First-principles data

compound, space group, case, method, remark, result, measured
nonpolar layered hexagonal Al0.67Sc0.33N with its layers held flat and magnesium substituting for 2.08% of the cations and oxygen for 2.08% of the anions, -, "stress-free, one quasi-random Al31Sc16MgN47O cell", DFT-PBEsol, not checked against measurements, a-axis length 3.438 Å; unit-cell dimension along the c axis 4.273 Å, -
180° polarization domain wall on (10-10) in wurtzite-structure Al0.500Ga0.500N, -, "the zigzag inversion boundary IDB*, one random arrangement of 216 sites", r2SCAN+rVV10, -, single-domain lattice constant a 3.138 Å; c_single-domain 5.083 Å, -
wurtzite AlN alloyed with Er at 41.7% of the cation sites, -, "stress-free, one quasi-random Al28Er20N48 cell", DFT-PBEsol, not checked against measurements, a-axis length 3.400 Å; unit-cell dimension along the c axis 5.174 Å, -
AgPd5P, "P4/mmm, tetragonal", -, DFT (r2SCAN), -, unit cell dimension a 3.9302 Å; length of lattice vector c 6.9246 Å, -
HfB2, P6/mmm, -, DFT (r2SCAN), -, unit cell dimension a 3.137 Å; length of lattice vector c 3.479 Å, a = 3.141 Å (hexagonal)
rutile TiO2 with 2 Al for Ti and 1 O vacancy in 8 formula units, -, "lowest arrangement found, (001) film at -1% biaxial strain, space group Cm, the ideal rutile cell's axes a ≤ b", r2SCAN+rVV10, not checked against measurements, unit-cell dimension a 4.489 Å; unit cell parameter b 4.489 Å; length of lattice vector c 2.974 Å; Vf.u. 29.95 Å^3; maximum deviation of the cell angles from 90° 1.7 degrees, -
polar orthorhombic (Pca21) Hf0.75Zr0.25O2 with Sr on 6.25% of the cation sites and compensating vacancies on 3.12% of the O sites, -, "stress-free, one quasi-random Hf23Zr7Sr2O62 cell", hybrid DFT (HSE06), not checked against measurements, a-axis length 5.277 Å; b-axis lattice parameter 5.048 Å; unit-cell dimension along the c axis 5.117 Å, -
"yttrium-doped GaN, hexagonal BN-like polymorph with planarity enforced, 16.7% cation-site doping", -, "clamped to the wurtzite phase's (0001) plane at 0% biaxial strain, one quasi-random Ga40Y8N48 cell", r2SCAN+rVV10, not checked against measurements, a-axis length 3.284 Å; unit-cell dimension along the c axis 5.136 Å, -
NiYB4, "I4/mmm, tetragonal", -, DFT (r2SCAN), -, unit cell dimension a 7.511 Å; length of lattice vector c 8.507 Å, "a = 7.535, c = 8.526 Å (298 K)"
layered hexagonal (held flat) Zn0.67Mg0.33O with uncompensated vacancies on 6.25% of the O sites, -, "stress-free, one quasi-random Zn32Mg16O45 cell", DFT (r2SCAN), not checked against measurements, a-axis length 3.409 Å; unit-cell dimension along the c axis 4.370 Å, -
"HfO2 (polar orthorhombic, Pca2_1) co-doped with Gd on 6.25% and Ce on 3.12% of cation sites, with charge-compensating vacancies on 1.56% of the O sublattice", -, "stress-free, one quasi-random Hf29Gd2CeO63 cell", DFT (r2SCAN), not checked against measurements, a-axis length 5.273 Å; b-axis lattice parameter 5.064 Å; unit-cell dimension along the c axis 5.105 Å, -
"Sc-alloyed AlN in the layered hexagonal phase (layers held flat, 41.7% Sc on cation sites, ordered in full columns along c)", -, "stress-free, Al28Sc20N48 cell", DFT (r2SCAN), -, a-axis length 3.455 Å; unit-cell dimension along the c axis 4.359 Å, -
"boron-doped AlN, hexagonal BN-like polymorph with planarity enforced, 2.08% cation-site doping", -, "stress-free, one quasi-random Al47BN48 cell", DFT (r2SCAN), not checked against measurements, a-axis length 3.272 Å; unit-cell dimension along the c axis 4.170 Å, -
wurtzite-structure Al0.75Sc0.25N containing 4.17 at.% magnesium and 4.17 at.% zirconium relative to total cations, -, "stress-free, one quasi-random Al32Sc12Zr2Mg2N48 cell", DFT-PBEsol, not checked against measurements, a-axis length 3.263 Å; unit-cell dimension along the c axis 4.990 Å, -
"cadmium-doped ZnO, hexagonal BN-like polymorph with planarity enforced, 50% cation-site doping", -, "stress-free, one quasi-random Zn24Cd24O48 cell", DFT (r2SCAN), not checked against measurements, a-axis length 3.629 Å; unit-cell dimension along the c axis 4.647 Å, -
"(Al + Sb)-doped rutile TiO2 (8-f.u. cell, Ti sites substituted with 1 Al and 1 Sb)", -, "lowest arrangement found, stress-free, space group Imm2, the ideal rutile cell's axes a ≤ b", r2SCAN+rVV10, not checked against measurements, unit-cell dimension a 4.575 Å; unit cell parameter b 4.575 Å; length of lattice vector c 2.961 Å; Vf.u. 30.98 Å^3; maximum deviation of the cell angles from 90° 0.1 degrees, -